According to AM05, a neutral Pd vacancy (4-fold site) in Pd5S2 [P-1] (28-atom cell, S-rich) (remark: doubtful: it includes the strain energy of another functional's geometry) has a defect formation energy of 0.3 eV.
According to rev-vdW-DF2, a neutral At vacancy in AgAt [F-43m] (32-atom cell, At-rich) (remark: doubtful: it includes the strain energy of another functional's geometry) has a defect formation energy of 1.5 eV.
According to PET-OMat-S+D3(BJ) (machine-learned potential), a neutral Se vacancy (site 1 of 4) in HfSn3S4Se4 [P3m1] (36-atom cell, from the pure elements) has a defect formation energy of 1.3 eV.
According to PBEsol, the neutral lithium interstitial in In$_4$As$_3$Sb [Pmm2] (32-atom supercell, referenced to the pure elements) (remark: doubtful: the k-mesh, or the interpolation on it, may be too coarse) has a defect formation energy of -0.6 eV.
According to HSE06, a neutral selenium vacancy defect (site 4 of 6) in GaIn$_2$Ag$_3$Se$_6$ [C2] (24-atom supercell, referenced to the pure elements) has a defect formation energy of 2.6 eV.
At the PBEsol level, a neutral Zr vacancy in HfZrTa2Ge2 [I4mm] (30-atom cell, from the pure elements) shows a defect formation energy of 4.6 eV.
At the r2SCAN level, a neutral sulfur vacancy defect (site 2 of 3) in Y$_6$BS$_5$ [C2/m] (36-atom supercell, referenced to the pure elements) shows a defect formation energy of 5.0 eV.
According to r2SCAN, a neutral sulfur antisite on the carbon site (next to 3 Hf and 3 Zr) in ZrHf$_3$C$_2$S$_2$ [P3m1] (32-atom supercell, referenced to the pure elements) has a defect formation energy of 0.8 eV.
At the HSE06 level, a neutral Y vacancy in SrYAgSTe2 [Cmcm] (36-atom cell, from the pure elements) (remark: doubtful: it includes the strain energy of another functional's geometry) shows a defect formation energy of 6.8 eV.
At the r2SCAN+D3(BJ) level, a neutral lead antisite on the gallium site (site 1 of 2) in PbGa$_2$Br$_6$ [R3] (36-atom supercell, referenced to the pure elements) shows a defect formation energy of 0.7 eV.
At the r2SCAN level, a neutral Sb vacancy (4-fold site) in LaIrRhSb2 [P4/nmm] (30-atom cell, from the pure elements) shows a defect formation energy of 2.3 eV.
At the r2SCAN level, a neutral yttrium antisite on the hafnium site in HfY$_2$N$_3$ [P$\bar{3}$m1] (24-atom supercell, referenced to the pure elements) shows a defect formation energy of 0.0 eV.
According to HSE06, a neutral ruthenium vacancy defect in Al$_3$RhRu$_2$ [P4/mmm] (24-atom supercell, referenced to the pure elements) (remark: doubtful: it includes the strain energy of another functional's geometry) has a defect formation energy of 1.6 eV.
At the r2SCAN+SOC level, a neutral lanthanum vacancy defect (6-fold site) in Rh$_2$La$_3$C$_2$N$_3$ [I4/mmm] (50-atom supercell, referenced to the pure elements) (remark: doubtful: it includes the strain energy of another functional's geometry) shows a defect formation energy of 3.7 eV.
At the r2SCAN level, a neutral gold vacancy defect in AuSr$_2$ [Pnnm] (24-atom supercell, Au-rich conditions) shows a defect formation energy of 1.8 eV.
At the optB88-vdW level, a neutral germanium vacancy defect (4-fold site) in Zn$_4$AgCa$_2$Ge$_3$ [P$\bar{4}$m2] (30-atom supercell, referenced to the pure elements) (remark: doubtful: it includes the strain energy of another functional's geometry) shows a defect formation energy of 1.1 eV.
At the r2SCAN level, a neutral indium vacancy defect in InBr [Cmcm] (24-atom supercell, Br-rich conditions) (remark: doubtful: it includes the strain energy of another functional's geometry) shows a defect formation energy of -1.1 eV.
At the HSE06 level, a neutral titanium antisite on the aluminum site (site 4 of 6) in Al$_{12}$W$_2$NbTi [Pmmm] (32-atom supercell, referenced to the pure elements) (remark: doubtful: it includes the strain energy of another functional's geometry) shows a defect formation energy of 0.4 eV.
At the r2SCAN level, a neutral silver antisite on the ruthenium site in CuAgRuO$_4$ [Imma] (28-atom supercell, referenced to the pure elements) (remark: doubtful) shows a defect formation energy of 3.8 eV.
At the r2SCAN level, the neutral zinc self-interstitial in AlZnMg$_6$ [C2/m] (32-atom supercell, referenced to the pure elements) shows a defect formation energy of 0.9 eV.
According to PBEsol, a neutral F vacancy (3-fold site) in BaSr2ZnF8 [P2/m] (36-atom cell, from the pure elements) has a defect formation energy of 5.3 eV.
According to r2SCAN, a neutral titanium vacancy defect (next to 1 Al, 12 Fe and 3 Ti) in AlFe$_8$Ti$_3$ [R3m] (36-atom supercell, referenced to the pure elements) (remark: doubtful: it includes the strain energy of another functional's geometry) has a defect formation energy of 3.7 eV.
At the AM05 level, a neutral germanium antisite on the ruthenium site in Ru$_2$YbGe$_2$ [I4/mmm] (25-atom supercell, referenced to the pure elements) (remark: doubtful: it includes the strain energy of another functional's geometry) shows a defect formation energy of 1.4 eV.
According to rSCAN, a neutral tin vacancy defect (site 2 of 2) in Sn$_4$PbMgSe$_6$ [P2/m] (24-atom supercell, referenced to the pure elements) has a defect formation energy of 0.5 eV.